Within r2SCAN, K₃HSe₂O₈ in C2/c is found to have an O 2p PDOS per atom integrated over occupied states of 4.9 and an occupied O 2p band center relative to the valence band maximum of -1.87 eV.

ZnGa₃ON₃ in P1 was studied in r2SCAN, where its Zn 3d PDOS per atom integrated over occupied states equals 9.9, its barycentre of the filled part of the Zn 3d band referenced to the Fermi energy equals -6.21 eV, its Ga 4s PDOS per atom integrated over occupied states equals 0.7, its barycentre of the filled part of the Ga 4s band referenced to the Fermi energy equals -7.73 eV, its Ga 4p PDOS per atom integrated over occupied states equals 0.9 and its barycentre of the filled part of the Ga 4p band referenced to the Fermi energy equals -5.02 eV.